First-principles data

| Compound | Symmetry | System | Theory | Remark | Result |
|---|---|---|---|---|---|
| tetragonal C1 Ca2 La1 P1 | P4mm | - | PET-OMAD-S (machine-learned potential) | - | formation energy -0.43 eV per atom |
| ZrPtS2Se2 | - | sheet | MS2 | - | mean electron effective mass 0.41 electron masses |
| trigonal Br1 Nb1 P1 | P3m1 | - | r2SCAN+rVV10 | - | density of states within about 0.2 eV of the Fermi level 0.826 states/eV per atom; mean Fermi velocity 3.091 10⁵ m/s |
| orthorhombic Al1 Cl2 Cr1 O2 | Pmm2 | uniaxial [010] strain of +1.5% | PBE | - | largest spin moment on one atom 2.394 μB |
| double perovskite Ba2YBiO6 | Fm-3m | on the lattice of Ba2YNbO6 | PBEsol | - | calculated band gap 2.81 eV |
| h-MgO | - | - | r2SCAN | - | lowest optical phonon at the zone centre (negative if imaginary) 297.7 cm⁻¹ |
| HfSi4C5 | P3m1 | - | PET-OMAD-S (machine-learned potential) | without LO-TO splitting | highest zone-center phonon frequency 913 cm⁻¹ |
| HfV3O8 | Pmmm | - | PBEsol | - | net magnetic moment 0.25 μB per atom |
| trigonal MgCdZnS3 (magnesium cadmium zinc sulfide) | P3m1 | - | PBE+D3 | - | formation energy -1.01 eV per atom |
| tetragonal BaSrTi2O6 (barium strontium titanium oxide) | I4mm | (001) in-plane biaxial strain of -1.2% | rigid-ion Morse (force field) | doubtful | energy relative to the unstrained cell 2.659 meV/atom; mean in-plane stress, positive in tension -2.907 GPa |
| orthorhombic Ge1 Hf1 O4 | Cmmm | - | LDA | - | calculated band gap 1.41 eV |
| Co2PtNiSi4 | Pm | - | PBEsol | without LO-TO splitting | highest zone-center phonon frequency 459 cm⁻¹ |
| tetragonal Hf2 O8 Si1 Ti1 | I-4m2 | (001) in-plane biaxial strain of -1% | PET-OMat-S+D3(BJ) (machine-learned potential) | - | energy relative to the unstrained cell 2.807 meV/atom; mean in-plane stress, positive in tension -3.974 GPa |
| rhombohedral HfTiN2 (hafnium titanium nitride) | R3m | - | PBEsol | - | formation energy -1.58 eV per atom |
| monoclinic Ga5InN6 (gallium indium nitride) | P2/m | - | PBE | - | volume 10.6 Å³ per atom |
| In2PAs | P3m1 | - | GW (G0W0@PBE) | - | calculated band gap 0.61 eV |